With r2SCAN+rVV10 with HSE06 band edges, we obtain for a N interstitial defect (N_i) in α-GeSe in Pnma, No. 62 (remark: a lower state may be missing) a zero phonon line (hole capture at charge -3) of 1.07 eV. Calculations on a Mo monomer at a close-packed step on V(110) with transition-state theory on r2SCAN+rVV10 with PBEsol's prefactor (remark: this method missed its lab check on barriers; the adatom is metastable, as it's lower once it enters or rearranges the surface; the prefactor is assumed, and may be tenfold off; only a scale, as the barrier is under 3 kT) yield a rate per path of descending the step by exchange (400 °C) of 1.3e+11 s⁻¹. Calculations on hydroxylated MgO(111), with 13.1 bridging OH per nm², after replacing 1.1 OH per nm² by Br (0.92 nm² cell) with r2SCAN+rVV10 yield a mean Bader charge (added Br bonded to 3 Mg) of -0.85 e and a mean Br-Mg bond length (added Br bonded to 3 Mg) of 2.941 Å. Calculations on a C atom (bonded to 3 H and O) of intact adsorbed MeOH on α-Al2O3(0001) after hydroxylation, with 5.1 OH/nm² in terminal and 5.1 OH/nm² in bridging positions (0.73 nm⁻² coverage) with HSE06 ΔSCF on r2SCAN+rVV10 geometries (remark: not checked against measurements; a bond of the surface opens) yield a core-level C 1s binding-energy shift (relative to C bonded to 3 H and O in gaseous MeOH) of 0.60 eV. Calculations on randomly placed Zn atoms on Ir sites in Ir in Fm-3m (2.9 per 100 lattice sites, atoms at rest, averaged over directions) with r2SCAN + Kubo-Greenwood on PBEsol geometries yield a residual resistivity of 11.2 μΩ cm and a residual resistivity per defect concentration of 3.9 μΩ cm per % of sites. With r2SCAN, we obtain for an O atom (bonded to 1 Ga and 3 Zn; 3.35 Å from the defect) at interstitial H (charge -1; as H on metal; nearest metals Ga at 1.6 Å, Zn at 2.5 Å, Zn at 3.0 Å, Zn at 3.1 Å and Zn at 3.2 Å) in a-Ga-Zn-O (cation ratio Ga:Zn = 2:1) (remark: such values missed their lab check; a learned potential made the glass; usually not the lowest form at this charge) a quadrupole coupling C_Q of ¹⁷O of 2.50 MHz and a field-gradient asymmetry η of 0.70. With HSE06 on r2SCAN geometries, we obtain for a Zn atom (neighbours O at 1.90, 1.94 and 2.05 Å; H at 1.68 Å; nearest metal Zn at 2.74 Å; 1.68 Å from the defect) at an O vacancy holding two H (charge +2; as one H on metal and a hydroxyl; the missing O was bonded to 1 In, 1 Ga and 2 Zn; nearest metals Zn at 2.0 Å, Zn at 2.0 Å, In at 2.2 Å, Ga at 2.4 Å and Zn at 3.4 Å) in amorphous In-Ga-Zn oxide (In:Ga:Zn = 1:1:2) (remark: such values missed their lab check; a learned potential made the glass) a quadrupole coupling C_Q of ⁶⁷Zn of 20.3 MHz and a field-gradient asymmetry η of 0.49. With r2SCAN, we obtain for C on Si's site next to Cl on C's site in 4H-SiC in P63mc (on the hexagonal site of C and the quasi-cubic site of Si, net spin 1 μB at charge +2 and 0 μB at charge +1, in a metastable form at charge +2) (remark: such barriers missed their lab check, and real ones can be far lower) a classical capture barrier from the configuration-coordinate curves (hole capture at charge +1) of 0.24 eV and a Marcus capture barrier (hole capture at charge +1) of 0.59 eV. With RPBE on rescaled rev-vdW-DF2 geometries, we obtain for upward diffusion of subsurface oxygen at the Si/Ti-terminated (210) facet of TiSi (axes b < c < a, the most weakly bound atom of an adsorbed layer of 10.3 O atoms/nm² (10 per cell), with the others left on the surface, from its most stable site 2.15 to 4.3 Å deep to that up to 2.15 Å deep) (remark: not checked against measurements) an overall barrier (without zero-point energy) of 0.63 eV. Calculations on an In atom (bonded to 6 O; 2.38 Å from the defect) at interstitial H (charge -1; as a hydroxyl; nearest metals In at 2.1 Å, In at 2.4 Å, In at 2.4 Å, In at 2.7 Å and In at 2.8 Å) in a-In-Ga-O (cation ratio In:Ga = 2:1) with r2SCAN (remark: such values missed their lab check, which had only other elements; a learned potential made the glass; the structure isn't a minimum in HSE06; it may ionize in a larger cell; metals trap two of the electrons, and in HSE06 such forms are almost never as stable as charge +1; the sign means little, as η is near 1) yield a quadrupole coupling C_Q of ¹¹⁵In of 155 MHz and a field-gradient asymmetry η of 0.90. With PBEsol, we obtain for the surface step with line direction [1-10] on the (110) plane of molybdenum silicide MoSi2 (C11b structure, unreconstructed single-layer step from the (3 3 -2) vicinal with 11.7 Å terraces, PBEsol lowest-energy edge termination at midway chemical potentials, least-coordinated atom Si (5 neighbours), 1 extra Si per period relative to the crystal and its terraces, for the Si atom with 9 neighbours within 3.13 Å) an outward displacement from the bulk site (normal to the vicinal surface) of 0.18 Å and a mean change in its bond lengths from the bulk of 1.2 %. With PBEsol, we obtain for an Er substitutional on In in bixbyite indium oxide (C2-symmetric In site, charge +2) a distance from Er to O (the 2 nearest O) of 2.18 Å, a stretching force constant between Er and O (the 2 nearest O) of 7.2 eV/Å², a distance from Er to O (the 3rd to 4th nearest O) of 2.19 Å, a stretching force constant between Er and O (the 3rd to 4th nearest O) of 5.8 eV/Å², a distance from Er to O (the 5th to 6th nearest O) of 2.20 Å and a stretching force constant between Er and O (the 5th to 6th nearest O) of 7.3 eV/Å².